DFT results

MnTa₃ [Pm-3n], point defect Nb_Ta, 1 in 24
functional: GGA-PBEsol
electronic density of states near the Fermi level (within about 0.4 eV): 1.063 states/eV per atom

Au₂Ba₄O [I4/mmm]
functional: GGA-PBEsol
electronic density of states near the Fermi level (within about 0.4 eV): 0.801 states/eV per atom

V₂Ba₂O₅ [P4/mmm], neutral point defect Vac_Ba (12-fold site), 36-atom cell
functional: HSE06
electronic density of states near the Fermi level (within about 0.4 eV): 0.135 states/eV per atom
spin polarization near EF: 79.51 %
cell spin magnetic moment: 13.82 Bohr magnetons
largest single-site spin moment (m_max): 1.339 Bohr magnetons

L12 Ni₃Ge, point defect Mo_Ge, 11.1% Mo
functional: HSE06
electronic density of states near the Fermi level (within about 0.4 eV): 0.292 states/eV per atom

Cu₂Co₃Y [P6/mmm]
functional: BEEF-vdW
electronic density of states near the Fermi level (within about 0.4 eV): 0.853 states/eV per atom
spin polarization near EF: -51.60 %
largest single-site spin moment (m_max): 1.415 Bohr magnetons

Al₆Ag₅ [C2/m], point defect Cd_Al (next to 2 Ag and 10 Al), 1 in 18
functional: r²SCAN
electronic density of states near the Fermi level (within about 0.4 eV): 0.289 states/eV per atom

La₄B₂N₅ [C2/m], neutral point defect V_La (10-fold site), 33-atom cell
functional: rSCAN
electronic density of states near the Fermi level (within about 0.4 eV): 0.119 states/eV per atom

AgRh₅La₈ [I-4], point defect Zr_La (next to 1 Ag and 2 Rh), 1 in 16
functional: HSE12s
electronic density of states near the Fermi level (within about 0.4 eV): 0.593 states/eV per atom

InMg₅ [C2/m], point defect Al_Mg (site 3 of 3), 1 in 45
functional: r²SCAN+D3(BJ)-ATM
electronic density of states near the Fermi level (within about 0.4 eV): 0.359 states/eV per atom

GaZnAg₆ [P4/mmm], neutral point defect Hᵢ, 32-atom cell
functional: r²SCAN
electronic density of states near the Fermi level (within about 0.4 eV): 0.263 states/eV per atom

Sn₂Ag [I4/mmm], neutral point defect Sn_Ag, 27-atom cell
functional: GGA-PBEsol
electronic density of states near the Fermi level (within about 0.4 eV): 0.395 states/eV per atom

TaRu3 [C2/m]
functional: SCAN+rVV10
electronic density of states near the Fermi level (within about 0.4 eV): 0.973 states/eV per atom